Simulation summary

first transition state in the aqueous cleavage of the Si-Si bond of SiF3-SiH2CH3 (a cluster model of carbon-doped silicon) by HF2⁻, 3 further explicit waters, etchant at 1 mol/L, associative path; at this point: Si-F forms by ωB97M-V/SMD//B3LYP-D4 → Si-Si Wiberg bond order (bond to the leaving group) 0.91, net atomic charge of the silicon centre from intrinsic atomic orbitals 1.64 e, leaving Si atom charge (IAO) 0.59 e, Wiberg bond index (WBI) for the incipient Si–F bond 0.17
second intermediate in the aqueous oxidation of the Si-Si bond of Si(OH)F-Si on an edge of a ten-atom cage cut from silicon and capped with H, as on a (100) face (a cluster model of silicon) by peracetic acid with HF, 3 further explicit waters, etchant at 1 mol/L, its parts already together, multistep oxidation; at this point: adduct by ωB97M-V/SMD//B3LYP-D4 → Si-Si Wiberg bond order (bond to the leaving group) 0.89, net atomic charge of the silicon centre from intrinsic atomic orbitals 1.12 e, leaving Si atom charge (IAO) -0.02 e
the second transition state in the aqueous cleavage of the Si-Si bond of SiH(SiH3)F-SiH3 (a cluster model of silicon) by OH⁻ with N(CH3)4⁺, 3 further explicit waters, etchant at 1 mol/L, its parts already together, associative path; at this point: Si-Si breaks and H transfer by ωB97M-V/SMD//B3LYP-D4 → Si-Si Wiberg bond order (bond to the leaving group) 0.07, net atomic charge of the silicon centre from intrinsic atomic orbitals 1.27 e, leaving Si atom charge (IAO) -0.28 e